HoPt₄ (Cmmm), (131)-oriented surface by r2SCAN -> work function Φ 4.5 eV
Ag₂CdSiTe₄ (I4̄) by r²SCAN+rVV10 -> frequency of the lowest-lying optic mode at the zone centre 21 cm^-1, highest Γ-point phonon frequency including LO–TO splitting 344 cm^-1, largest principal static dielectric constant 11.3
Sr₂MnWO₆ (P2₁/c) by r²SCAN+U -> bulk modulus K 139 GPa
η-Zr₄Pd₂O by r2SCAN -> formation energy -1.2 eV atom⁻¹
Nd11Au4In9 (Cmmm) by r²SCAN, from the optical spectrum -> Drude plasma frequency 2.28 eV
AuIrTe₄ (P2/m) by r²SCAN+rVV10 -> formation energy -0.2 eV atom⁻¹
MgSb₂Te₄ (R3̄m), (0001)-oriented surface by r²SCAN+rVV10 -> IP 5.0 eV
YPt₅Al₂ (I4/mmm) by r2SCAN -> mean imaginary relative permittivity ε″ due to interband transitions in the 800–2500 nm range 25.3, mean absorption cross section per unit volume of a small sphere in water at wavelengths from 700 to 1350 nm 4.6 μm² per μm³, mean absorption cross section per unit volume of a small sphere in water at wavelengths from 400 to 700 nm 11.2 μm² per μm³